Calculated properties

Task: estimate the HSE12 result for a (010) surface slab of Ag$_{5}$Au$_{6}$Sn (~9 Å slab cut parallel to {11-20} of the hexagonal parent structure, with Pd occupying the outermost Ag sites) (remark: doubtful).
Answer: density of states within about 0.2 eV of the Fermi level 0.252 states/eV per atom

Q: What does r²SCAN give for the (001) surface of FePt2 [I4/mmm] (11.3 Å film)?
A: The density of states within about 0.2 eV of the Fermi level is 0.613 states/eV per atom, the spin polarisation near the Fermi level is -40.29 %, the largest spin moment on one atom is 3.385 μB and the orbital moment of the most magnetic element is 0.029 μB.

Task: estimate the PBEsol result for the (010) face of C$_{4}$HfMoNb$_{2}$ [C2/m, monoclinic] (7.9 Å thick layer).
Answer: surface energy 3.29 J/m²

Task: estimate the r²SCAN result for the (100) face of SrTe$_{2}$ [I4/mcm, tetragonal] (13.8 Å thick layer).
Answer: electron affinity 3.69 eV

Q: What does LDA give for the (100) face of Cu$_{2}$Ga$_{2}$Y [P4/nmm, tetragonal] (8.1 Å thick layer)?
A: The surface energy is 1.59 J/m².

Task: estimate the rev-vdW-DF2 result for the (110) face of LiNbOsSn [F$\bar{4}$3m, cubic] (6.7 Å thick layer).
Answer: work function 4.14 eV

Q: What does r²SCAN+rVV10 give for As$_{2}$Ge$_{2}$Te$_{5}$ [P$\bar{3}$m1, trigonal]?
A: The lattice constant a is 4.113 Å and the lattice constant c is 16.83 Å.
Measurements on it find a = 4.084, c = 17.01 Å (trigonal).

Q: What does HSE06 give for Ge substituting for O in delafossite CuInO2 [R-3m] (1 in 26)?
A: The lattice constant a is 3.327 Å, the lattice constant c is 17.64 Å, the mean distance from the doped site to its nearest neighbour is 2.097 Å and the change in volume per atom is 2.744 %.

Task: estimate the optB88-vdW result for substitutional Rb on the Cs site (Rb$_{Cs}$) (site 2 of 2) in Cs$_{2}$GeSe$_{4}$ [C2/m, monoclinic] (1 out of 12).
Answer: calculated widest gap near the Fermi level 1.682 eV and calculated gap between filled and empty levels 1.682 eV

Task: estimate the HSE06 result for substitutional Rh on the Ir site (Rh$_{Ir}$) in tetragonal IrV (1 out of 16) (remark: doubtful: the cells may differ in a second way, such as a distortion that only some of them made, so their differences needn't come from the stated change).
Answer: density of states within about 0.4 eV of the Fermi level 0.595 states/eV per atom

Task: estimate the MACE-MPA-0 (machine-learned potential) result for neutral antisite S on the Se sublattice (S$_{Se}$) in CaSSeSr [R3m, rhombohedral] (28-atom supercell, elemental reference states).
Answer: formation energy -0.19 eV

Q: What does PBEsol+DMFT give for a neutral Hf-on-Fe antisite in Hf2Mn3Fe [R-3m] (24-atom cell)?
A: The largest lasting moment of a d shell in the paramagnet is 1.088 μB and the largest instantaneous moment of a d shell is 2.304 μB.